Crystal; Symmetry; Theory; Formation energy from the elements [eV atom⁻¹]
TiNbCo5Pt; Pmm2; DFT-HSE06; 0.0